- Ta3VO10 in Amm2, orthorhombic, +1.5% (100) biaxial strain: PET-MAD-S 1.6 (machine-learned potential) average volume per atom 16.7 Å³ per atom